{"formula": "Mo monomer on W(110) with a quarter of the first-layer atoms replaced by Ga", "xc": "r2SCAN+rVV10", "remark": "this method missed its lab check on metal adatoms; the added element's arrangement is assumed", "adsorption energy from the free atom (negative if bound) [eV]": -4.715}
{"formula": "isolated Rh atom on H–Si(111) with one H bonded to every outermost Si atom", "xc": "rev-vdW-DF2", "remark": "the same calculation in r2SCAN+rVV10 missed its lab check on metal adatoms; it lies within the top layers, so is no ordinary adatom", "adsorption energy from the free atom (negative if bound) [eV]": -4.839}
{"formula": "Mo monomer on Ta(110) with a quarter of the first-layer atoms replaced by Ni", "xc": "PBEsol", "remark": "the same calculation in r2SCAN+rVV10 missed its lab check on metal adatoms; the added element's arrangement is assumed", "adsorption energy from the free atom (negative if bound) [eV]": -5.963}
{"formula": "isolated Al adatom on one pseudomorphic Al layer grown on Cu(111)", "xc": "RPBE", "remark": "the same calculation in r2SCAN+rVV10 missed its lab check on metal adatoms; the adatom is metastable, as it's lower once it enters or rearranges the surface; the adatom is partly embedded, or the surface buckles under it; the added element's arrangement is assumed", "adsorption energy from the free atom (negative if bound) [eV]": -2.422}
{"formula": "Ga/GaN(101̄0) (single adatom, bare surface)", "xc": "PBEsol", "remark": "the same calculation in r2SCAN+rVV10 missed its lab check on metal adatoms", "adsorption energy from the free atom (negative if bound) [eV]": -2.394}
{"formula": "isolated Ru adatom on two pseudomorphic Pd layers grown on Ru(0001)", "xc": "RPBE", "remark": "the same calculation in r2SCAN+rVV10 missed its lab check on metal adatoms; the added element's arrangement is assumed", "adsorption energy from the free atom (negative if bound) [eV]": -3.212}
{"formula": "one Ag adatom on O/TiN(111) (θ_O = 1 ML, O on the sites of the next N layer)", "xc": "RPBE", "remark": "the same calculation in r2SCAN+rVV10 missed its lab check on metal adatoms; an idealized termination", "adsorption energy from the free atom (negative if bound) [eV]": -0.531}
{"formula": "Ru monomer on Co(0001) with a quarter of the first-layer atoms replaced by Ir", "xc": "r2SCAN+rVV10", "remark": "this method missed its lab check on metal adatoms; the added element's arrangement is assumed", "adsorption energy from the free atom (negative if bound) [eV]": -4.905}
{"formula": "Ir/NiAl(110) (single adatom, bare surface)", "xc": "RPBE", "remark": "the same calculation in r2SCAN+rVV10 missed its lab check on metal adatoms", "adsorption energy from the free atom (negative if bound) [eV]": -4.952}
{"formula": "single N adatom on the Pt(111) surface", "xc": "PBEsol", "remark": "not checked against measurements", "adsorption energy from the free atom (negative if bound) [eV]": -5.339}
{"formula": "single Ta adatom on the Ti(0001) surface", "xc": "r2SCAN+rVV10", "remark": "this method missed its lab check on metal adatoms", "adsorption energy from the free atom (negative if bound) [eV]": -6.001}
{"formula": "isolated O adatom on graphene", "xc": "rev-vdW-DF2", "remark": "not checked against measurements", "adsorption energy from the free atom (negative if bound) [eV]": -2.152}
{"formula": "a single Ir adatom on Ir(111) under 1.5% of biaxial compression", "xc": "PBEsol", "remark": "the same calculation in r2SCAN+rVV10 missed its lab check on metal adatoms", "adsorption energy from the free atom (negative if bound) [eV]": -5.983}
{"formula": "isolated Co adatom on the clean (010) surface of NiSi (space group Pnma, shortest axis b)", "xc": "RPBE", "remark": "the same calculation in r2SCAN+rVV10 missed its lab check on metal adatoms; functionals disagree on its spin; the thin slab distorts; the surface is metastable, as it has a lower form", "adsorption energy from the free atom (negative if bound) [eV]": -4.625}
{"formula": "Au/AlN(101̄0) (single adatom, bare surface)", "xc": "PBEsol", "remark": "the same calculation in r2SCAN+rVV10 missed its lab check on metal adatoms", "adsorption energy from the free atom (negative if bound) [eV]": -2.296}
{"formula": "a single Rh adatom on Mo(100)", "xc": "PBEsol", "remark": "the same calculation in r2SCAN+rVV10 missed its lab check on metal adatoms", "adsorption energy from the free atom (negative if bound) [eV]": -7.057}